Calculated properties

Task: estimate the r2SCAN result for SrNi (Cmcm, #63).
Answer: bulk modulus B_0 34 GPa

Task: estimate the r2SCAN result for LaHf₂F₁₁ (Ibam, #72).
Answer: bulk modulus B_0 87 GPa

Task: estimate the r2SCAN+rVV10 result for C₁₈H₁₀CuN₄O₄ (P1̄, #2).
Answer: bulk modulus B_0 21 GPa

Task: estimate the r2SCAN+rVV10 result for C₁₁H₁₁NO₃ (P1̄, #2).
Answer: bulk modulus B_0 14 GPa

Q: What does r2SCAN+U give for Ni4CoO8 (C2/m)?
A: The bulk modulus B_0 is 133 GPa.

Q: What does r2SCAN give for Hf2MnAl3 (R-3m)?
A: The bulk modulus B_0 is 121 GPa.

Q: What does r2SCAN give for LaYAgAl (P4mm, #99)?
A: The bulk modulus B_0 is 59 GPa.

Task: estimate the r2SCAN result for Y₂TaB₆ (P6/mmm, #191).
Answer: bulk modulus B_0 201 GPa

Task: estimate the r2SCAN result for chalcopyrite GaAlAs₂.
Answer: bulk modulus B_0 74 GPa

Task: estimate the r2SCAN result for Ir₂NiSi (I4/mcm, #140).
Answer: bulk modulus B_0 276 GPa

Q: What does r2SCAN give for TaNb (P2₁/m, #11)?
A: The bulk modulus B_0 is 189 GPa.

Q: What does r2SCAN give for Pt₂Cu₃Au₃ (Immm, #71)?
A: The bulk modulus B_0 is 179 GPa.